crystal & space group & case & method & result \\
\hline
Cl1 Hg2 P1 & R3m, no. 160 & lattice parameters set to Hg2AsCl values & DFT-PBE & D(E) averaged from about 0.2 eV below to about 0.2 eV above EF 0.119 states/eV per atom \\
Ti2TaMoAl12 & P4/mmm & - & DFT-PBEsol & D(E) averaged from about 0.4 eV below to about 0.4 eV above EF 0.345 states/eV per atom \\